{"formula": "AgNaIn2Te4", "sg": "Fmm2, no. 42", "xc": "BEEF-vdW", "theoretical band gap [eV]": 0.2}
{"formula": "FeRh2Ga3", "sg": "P4/mmm, no. 123", "xc": "DFT-PBEsol", "atomic volume [Å³ per atom]": 13}
{"formula": "ordered GeSe0.25Te0.75", "sg": "Pmc2_1, no. 26", "xc": "rev-vdW-DF2", "theoretical minimum direct energy gap [eV]": 0.605}
{"formula": "Nb2BiS6", "sg": "C2/m", "case": "-1.5% biaxial strain in the (001) plane", "xc": "LAK", "electronic DOS in a window of about ±0.2 eV centered on the Fermi energy [states/eV per atom]": 0.131}
{"formula": "Ni6ZnSn", "sg": "P-6m2", "xc": "DFT (r2SCAN)", "atomic volume [Å³ per atom]": 12}
{"formula": "ordered CdMnS0.5Se1.5", "sg": "P1, no. 1", "xc": "LDA+U", "magnetization M [μB per atom]": 0.0}
{"formula": "BeCdSeTe", "sg": "P-4m2, no. 115", "xc": "DFT (LDA)", "formation enthalpy [eV atom⁻¹]": -0.4}
{"formula": "Ba2ZnO3", "sg": "Immm, no. 71", "case": "+2% strain applied along the [100] axis", "xc": "DFT (r2SCAN)", "electron band mass [m_e]": 0.62}
{"formula": "CuSn2Sb3", "sg": "Cm, no. 8", "case": "(001) in-plane biaxial strain of -1%", "xc": "vdW-DF", "theoretical band gap [eV]": 0.0}
{"formula": "ordered Ta1.5Nb0.5O5", "sg": "Cm, no. 8", "case": "(001) in-plane biaxial strain of +1.6%", "xc": "vdW-DF3-opt2", "theoretical minimum direct energy gap [eV]": 1.860}
{"formula": "Ge9C7", "sg": "P3m1, no. 156", "xc": "GFN1-xTB (tight binding)", "remark": "doubtful: it relaxed to a cell whose proportions differ from the given one's by over 8%", "atomic volume [Å³ per atom]": 14}
{"formula": "Sr3WO6", "sg": "C2/m", "case": "+2% biaxial strain in the (010) plane, other dimensions held", "xc": "MS2", "electron band mass [m_e]": 0.97}